First-principles data

| Compound | Method | Remark | Result |
|---|---|---|---|
| P63mc indium nitride (10-10) grown on I-42m silver zinc tin sulfide (001) | r2SCAN+rVV10 | - | work of separation per unit area 0.986 J m-2; minimum interfacial distance 2.15 angstrom; potential step due to the interface dipole -0.0308 eV |
| Fm-3m barium sulfide (100) grown on P-3m1 thulium oxysulfide (0001) | r2SCAN+rVV10 | - | work of separation per unit area 0.578 J m-2; minimum interfacial distance 2.79 angstrom; potential step due to the interface dipole -0.658 eV |
| I4/mmm TiAl3(001) on P4/nmm TmOI(001) | r2SCAN+rVV10 | this method failed a lab check: work of separation | work of separation per unit area 0.678 J m-2 |
| P42/mnm tantalum dioxide (100) grown on C2/c Ba2ZnO3(010) | r2SCAN+rVV10 | this method failed a lab check: work of separation | work of separation per unit area 0.449 J m-2 |
| Im-3m Cr(100) on Pm-3m SrHg(100) | r2SCAN+rVV10 | - | work of separation per unit area 1.87 J m-2; minimum interfacial distance 2.70 angstrom; Φ(film) − Φ(substrate) -0.0674 eV |
| I4/mmm In(110) on I4/mmm La2BiO2(103) | r2SCAN+rVV10 | - | work of separation per unit area 0.843 J m-2; minimum interfacial distance 2.31 angstrom; Φ(film) − Φ(substrate) 0.579 eV |
| F-43m CdTe(110) on Pnma Ca3AsN(001), fit 2 | r2SCAN+rVV10 | - | work of separation per unit area 1.17 J m-2; minimum interfacial distance 2.25 angstrom; potential step due to the interface dipole 2.20 eV |
| Im-3m sodium(110) grown on P63/mmc Pt2B(10-10) | r2SCAN+rVV10 | - | work of separation per unit area 1.90 J m-2; minimum interfacial distance 2.84 angstrom; Φ(film) − Φ(substrate) -2.53 eV |
| Pbam Bi2Al4O9(010) on C2/m Ga2O3(100) | r2SCAN+rVV10 | - | work of separation per unit area 0.347 J m-2; minimum interfacial distance 2.08 angstrom; potential step due to the interface dipole -0.947 eV |
| P21/m molybdenum ditelluride (001) grown on Pnma molybdenum digermanide (001), coincidence cell 2 | r2SCAN+rVV10 | - | work of separation per unit area 1.40 J m-2; minimum interfacial distance 2.66 angstrom; Φ(film) − Φ(substrate) 0.435 eV |
| R-3m RbLuO2(10-11) grown on P42/mnm tin dioxide (110), coincidence cell 2 | r2SCAN+rVV10 | - | work of separation per unit area 1.57 J m-2; minimum interfacial distance 2.05 angstrom; potential step due to the interface dipole -4.83 eV |
| C2/c bismuth dioxide (111) grown on P41212 tellurium dioxide (110) | r2SCAN+rVV10 | - | work of separation per unit area 0.985 J m-2; minimum interfacial distance 1.89 angstrom; potential step due to the interface dipole 1.43 eV |
| Pm-3m niobium monoxide (100) grown on Fm-3m copper(111) | r2SCAN+rVV10 | - | work of separation per unit area 3.24 J m-2; minimum interfacial distance 2.59 angstrom; Φ(film) − Φ(substrate) -1.60 eV |
| I-4 trinickel phosphide (101) grown on C2/m niobium diarsenide (10-1) | r2SCAN+rVV10 | - | work of separation per unit area 2.44 J m-2; minimum interfacial distance 2.17 angstrom; Φ(film) − Φ(substrate) -0.0765 eV |
| Fm-3m nickel disilicide (111) grown on Pn-3m cuprous oxide (111) | r2SCAN+rVV10 | this method failed a lab check: work of separation | work of separation per unit area 2.15 J m-2 |
| I4/mcm pentatantalum trisilicide (110) grown on P21/m hexaindium heptasulfide (001) | r2SCAN+rVV10 | this method failed a lab check: work of separation | work of separation per unit area 2.69 J m-2 |
| P42/mnm iridium oxide (110) grown on Fm-3m calcium telluride (100) | r2SCAN+rVV10 | this method failed a lab check: work of separation | work of separation per unit area 1.31 J m-2 |
| P-3m1 platinum ditelluride (0001) grown on Cmcm tantalum(V) nitride (001) | r2SCAN+rVV10 | this method failed a lab check: work of separation | work of separation per unit area 0.592 J m-2 |
| Cm InGa3N4(010) [wurtzite (11-20)] grown on Fm-3m silver chloride (100) | r2SCAN+rVV10 | - | work of separation per unit area 1.37 J m-2; minimum interfacial distance 2.17 angstrom; potential step due to the interface dipole 0.201 eV |
| Im-3m iron(100) grown on P42/mnm CoGa3(100) | r2SCAN+rVV10 | - | work of separation per unit area 3.74 J m-2; minimum interfacial distance 2.41 angstrom |
| Pm-3m CoGa(110) grown on F-43m aluminum arsenide (110) | r2SCAN+rVV10 | this method failed a lab check: work of separation | work of separation per unit area 1.60 J m-2 |
| I4/mmm TaNi2(110) grown on Fm-3m LaMg3(111) | r2SCAN+rVV10 | - | work of separation per unit area 2.80 J m-2; minimum interfacial distance 2.48 angstrom; Φ(film) − Φ(substrate) 1.47 eV |
| C2/m SrBi2O4(100) grown on R-3m RbNdS2(10-14) | r2SCAN+rVV10 | - | work of separation per unit area 0.397 J m-2; minimum interfacial distance 2.59 angstrom; potential step due to the interface dipole -0.187 eV |
| P6/mmm LaGa2(10-11) grown on Pm-3m strontium zirconate (110) | r2SCAN+rVV10 | this method failed a lab check: work of separation | work of separation per unit area 1.51 J m-2 |
| Ga(010) on WC-ended W2C(110) (ζ-Fe2N structure) | r2SCAN+rVV10 | - | interface separation energy 3.00 J m-2; work of adhesion Wad (at most 2γ_metal) 2.64 J m-2; wetting angle θ 0 °; interlayer distance at the interface 1.22 angstrom |
| P4/mbm V3B2(110) grown on Immm Nb3B4(101) | r2SCAN+rVV10 | - | work of separation per unit area 5.13 J m-2; minimum interfacial distance 2.10 angstrom; Φ(film) − Φ(substrate) 0.333 eV |
| P63/mmc Mg(0001) on Fm-3m LiF(100) | r2SCAN+rVV10 | this method failed a lab check: work of separation | work of separation per unit area 0.215 J m-2 |
| Im-3m lithium(100) grown on P4132 Nb3Al2C(100) | r2SCAN+rVV10 | - | work of separation per unit area 2.27 J m-2; minimum interfacial distance 2.07 angstrom; Φ(film) − Φ(substrate) -1.10 eV |
| Pa-3 zinc diselenide (110) grown on I41/amd hafnium silicate (101) | r2SCAN+rVV10 | - | work of separation per unit area 0.592 J m-2; minimum interfacial distance 2.80 angstrom; potential step due to the interface dipole -0.338 eV |
| R3m indium monoselenide (0001) grown on P42/nmc hafnium oxide (101) | r2SCAN+rVV10 | - | work of separation per unit area 0.291 J m-2; minimum interfacial distance 3.11 angstrom; potential step due to the interface dipole -0.175 eV |
| P63/mcm Ti5Si3(0001) on P63/mmc Mg(0001) | r2SCAN+rVV10 | - | work of separation per unit area 1.83 J m-2; minimum interfacial distance 2.63 angstrom; Φ(film) − Φ(substrate) 0.535 eV |
| I-43m tetracalcium trialuminate (100) grown on P63/mmc BaAgP(10-10) | r2SCAN+rVV10 | - | work of separation per unit area 1.19 J m-2; minimum interfacial distance 2.39 angstrom; potential step due to the interface dipole -1.64 eV |